Calculated properties

With HSE06, we obtain for VNi5 (C2/m) a calculated band gap of 0.00 eV.
With HSE06, we obtain for the (1 1 0) surface of Co2PtPd (P4/mmm) (d_slab = 7.5 Å) a calculated band gap of 0.00 eV.
With HSE06, we obtain for Ti2N2Se (C2/m) a calculated band gap of 0.00 eV.
With HSE06, we obtain for B3AlNP3 (Amm2) a calculated band gap of 1.12 eV.
Experimentally, bulk VO2 (monoclinic) has a band gap of 0.7 eV (semiconducting phase below 67 C). Calculations on the (1 0 0) surface of VO2 (vanadium dioxide) (I4/m) (d_slab = 15.0 Å) with HSE06 (remark: doubtful) yield a calculated band gap of 0.35 eV.
Calculations on the (1 0 0) surface of LaAuN (P4/nmm) (d_slab = 5.5 Å) with PBEsol yield a calculated band gap of 0.00 eV.
Calculations on La4Pt4MgIn (P4/m) with HSE03 yield a calculated band gap of 0.00 eV.
Calculations on the (11-20) surface of CrTiSiN (R3m) (d_slab = 8.7 Å) with r²SCAN+rVV10 yield a calculated band gap of 0.00 eV.
Calculations on Ag2CuSnTe4 (I-42m) with HSE06 yield a calculated band gap of 0.00 eV.
Calculations on the (11-20) surface of V2AlN (R-3m) (d_slab = 5.7 Å) with HSE06 yield a calculated band gap of 0.00 eV.
Calculations on NbInS2 (P-6m2) with optB86b-vdW yield a calculated band gap of 0.00 eV.
With HSE06, we obtain for ordered Mg2Si0.5Ge0.5 (P4/mmm) a calculated band gap of 0.43 eV.
Calculations on the (1 1 0) surface of In4SnTe5 (I4/mmm) (d_slab = 12.4 Å) with HSE06 yield a calculated band gap of 0.00 eV.
Calculations on a sheet of HfSnPtSe6 (R3) (2 monolayers) with HISS yield a calculated band gap of 1.84 eV.
Calculations on the (11-20) surface of La2CuSi (R3m) (6.3 Å film) with r²SCAN yield a calculated band gap of 0.00 eV.
With r²SCAN, we obtain for the (11-20) surface of BeHgZn2S4 (R3m) (d_slab = 5.6 Å) a calculated band gap of 2.44 eV.
Calculations on the (100) surface of K3OBr (P4/mbm) (10.9 Å film) with PBEsol yield a calculated band gap of 0.72 eV.
With LDA, we obtain for ordered Sn0.375Ge0.625Te (Cm) (remark: doubtful: the gap is so narrow that the bands may be crossed or inverted) a calculated band gap of 0.06 eV.
Calculations on the (110) surface of FeBiO4 (I41md) (7.3 Å film) with HSE06 yield a calculated band gap of 0.00 eV.
Calculations on the (0 0 1) surface of YMoN3 (C2/c) (d_slab = 5.8 Å) with HSE06 yield a calculated band gap of 2.47 eV.
Calculations on FeSi4As4 (P1) with PBEsol yield a calculated band gap of 0.79 eV.
Calculations on Ti3Nb3GeSi2 (P-62m) with SG4 yield a calculated band gap of 0.00 eV.
Measurements on CrB2 (P6/mmm) find a band gap of 0 eV (a metal, no gap). Calculations on CrB2 (chromium diboride) (R-3m) with PBEsol+DMFT yield a calculated band gap of 0.00 eV.
Calculations on AgCu9 (P4/mmm) with HSE06 yield a calculated band gap of 0.00 eV.